- ordered HgS0.5Se0.25Te0.25 [P3m1], P3m1 order with 10% unlike pairs: PW91 (remark: doubtful: it includes the strain energy of another functional's geometry) total energy with respect to the P3m1 configuration with 20% unlike-atom pairs 0.121 meV per atom